First-principles data

## Sb₂Te₃, recoiling Te atom, tetradymite-type host, struck atom bonded to 3 Sb, 140-atom supercell, 0 K, lattice from r2SCAN+rVV10, kick about 3° from [112̄0], 42° from a neighbour bond, straight-line path 0.2 Å from the Te atom 4.3 Å ahead, one MD trajectory after a 8.29 eV recoil
r2SCAN molecular dynamics results
PKA displacement at t = 77.48 fs: 2.09 Å
PKA displacement at t = 120.87 fs: 2.48 Å
PKA displacement at t = 180.87 fs: 2.70 Å
PKA displacement at t = 263.37 fs: 2.94 Å
PKA displacement at t = 390.87 fs: 3.08 Å

## AlAs [F4̄3m], recoiling As atom, E_PKA = 14.3 eV, single run, coordination 4 Al, 144-atom box, 0 K, recoil angle ≈3° to [111] and 68° to a PKA-to-neighbor bond vector, impact parameter b = 2.1 Å for Al 4.2 Å ahead
r2SCAN molecular dynamics results
PKA displacement at t = 6.73 fs: 0.41 Å
PKA displacement at t = 8.63 fs: 0.52 Å
PKA displacement at t = 12.48 fs: 0.74 Å
PKA displacement at t = 18.46 fs: 1.08 Å
PKA displacement at t = 26.83 fs: 1.52 Å
PKA displacement at t = 41.07 fs: 2.19 Å

## InGaAs₂, recoiling Ga atom, CuAu-ordered zinc-blende lattice, recoiling atom coordinated by 4 As, 144-atom supercell at 0 K, launched along [-0.41 -1 -0.02] (41° from the nearest bonded neighbour), 1.3 Å impact parameter on the As atom 4.7 Å ahead, one trajectory, recoil energy 24.8 eV
r2SCAN molecular dynamics results
PKA displacement at t = 5.39 fs: 0.44 Å
PKA displacement at t = 8.17 fs: 0.67 Å
PKA displacement at t = 12.49 fs: 1.00 Å
PKA displacement at t = 17.05 fs: 1.34 Å
PKA displacement at t = 26.63 fs: 1.99 Å
PKA displacement at t = 38.17 fs: 2.76 Å